We ran DD-PBE0 on orthorhombic ordered CdS0.5Te0.5 [No. 31] (at 1 GPa) and found that its computed electronic band gap is 1.30 eV.

We ran HISS on tetragonal VTl2F4 (vanadium thallium fluoride) [No. 139] (+2.4% biaxial strain in the (001) plane, other dimensions held) and found that its computed electronic band gap is 2.25 eV.

We ran HSE06 on tetragonal MoCs2Cl4Br2 [No. 139] and found that its computed electronic band gap is 1.44 eV.

When cubic Cu6In2N (copper indium nitride) [No. 225] is calculated with HSE06, the computed electronic band gap is 0.00 eV.

When cubic CuSi2 (copper silicide) [No. 225] is calculated with HSE06, the computed electronic band gap is 0.00 eV.

When cubic In3BN4 [No. 215] (at 3 GPa) is calculated with HSE06, the computed electronic band gap is 0.86 eV.

We ran HISS+SOC on trigonal ZrTiSeTe3 [No. 156] (on the lattice of TiMoSeTe3) and found that its computed electronic band gap is 0.00 eV.

When triclinic MgCd3HgO5 (magnesium cadmium mercury oxide) [No. 1] is calculated with HSE06, the computed electronic band gap is 1.15 eV.